formula	symmetry	case	functional	remark	highest zone-center phonon frequency [cm-1]
Pt2Co5NiGe4	Fmm2	-	DFT (r2SCAN)	doubtful; without LO-TO splitting	328
Zn2InNO2	#36	-	DFT (PBEsol)	without LO-TO splitting	589
CuAl2-type In2Cu	#140	+4.5% shear deformation between [001] and [100]	HISS	without LO-TO splitting	174
Cd2BiSbO6	#148	-	PBEsol+U+D3(BJ)	without LO-TO splitting	664
In2SeS	#160	-	hybrid DFT (HSE06)	without LO-TO splitting	231
Zr2Co2Ag	#71	(001) biaxial strain, ε = +0.75%	PET-OMat-S (machine-learned potential)	without LO-TO splitting	259
VInO2	#166	-	hybrid DFT (HSE06)	doubtful: the cells may be in different spin or electronic states, so their differences needn't come from the stated change; without LO-TO splitting	618
Sc2CuAl	Amm2	-	hybrid DFT (HSE06)	without LO-TO splitting	323
Ti3Mo4	#166	-	EAM (force field)	without LO-TO splitting	288
LaSeCl	Pnma	-	DFT (PBEsol)	without LO-TO splitting	236
Pd3NiSi2	#115	-	DFT (PBEsol)	without LO-TO splitting	372
Sc2PBi	#194	-	DFT (r2SCAN)	without LO-TO splitting	299